clean NiSi(010) (Pnma setting, b the shortest axis), surface Ni atom (bonded to 4 Si, and to Cl of the adsorbate; 0.2 Å above the adsorbate-free surface's top heavy atom) beside reacted SiMe2Cl2 (split into C2H6ClSi (on Ni and Si) and Cl (on Si)), adsorption density 0.89 nm⁻² by r2SCAN ΔSCF on r2SCAN+rVV10 geometries (remark: its lab check passed, but had no case like this; the thin slab distorts; the surface is metastable, as it has a lower form; other products may be lower) -> core-level Ni 2p3/2 binding-energy shift (relative to the substrate's own line) -0.91 eV, initial-state part of the Ni 2p3/2 shift (relative to the substrate's own line) -0.91 eV, final-state (screening) part of the Ni 2p3/2 shift (relative to the substrate's own line) 0.00 eV